DFT results

Mg5Pt6Sn (space group Cmmm) by r²SCAN -> L* (CIELAB colour) 79, CIELAB red-green coordinate a* 2, b* 0.00, C* 2
HfTiCu2Sn4 (space group P4mm) by r²SCAN -> interband ε2 at 3 eV 20, interband ε2 at 5 eV 10
Eu2Pt2In (space group C2/c) by r²SCAN -> d(log moment)/d(log volume) 0.04, bulk modulus B 76.0 GPa
LaPd2In2 (space group P2_1/m) by r²SCAN -> closest Pd–In contact distance 2.62 angstrom, closest La–Pd contact distance 2.94 angstrom
Mn4Pd5In (space group Pmmm) by r²SCAN -> Fermi-level DOS projected onto Mn 3d orbitals (per eV per Mn atom) 0.095, Fermi-level DOS projected onto Pd 4d orbitals (per eV per Pd atom) 0.13, Fermi-level DOS projected onto In 5s orbitals (per eV per In atom) 0.033, Fermi-level DOS projected onto In 5p orbitals (per eV per In atom) 0.39
HfTi2S (space group Cmcm) by r²SCAN -> number of 5d electrons per hafnium atom in filled states 3.2, Hf 5d-band center vs. EF (occupied states) -2.05 eV, number of 3d electrons per titanium atom in filled states 3.0, Ti 3d-band center vs. EF (occupied states) -1.56 eV, number of 3p electrons per sulfur atom in filled states 4.4, S 3p-band center vs. EF (occupied states) -6.46 eV
Sr4Rh2HfO9 (space group P321) by r²SCAN -> density of states effective mass for electrons 15 m0, effective density of states for electrons at room temperature 1.4e+21 cm^-3, energy separation to the next conduction band 0.00 eV, mh* 9.9 m0, mdh* 10 m0, NV (300 K) 8.5e+20 cm^-3
CaCuSn2 (space group Cmcm) by r²SCAN -> volume 24.0 Å3/atom